First-principles data

formula & space group & method & formation energy [eV per atom] \\
\hline
BaC4O4 & C2/m & r2SCAN & -1.25 \\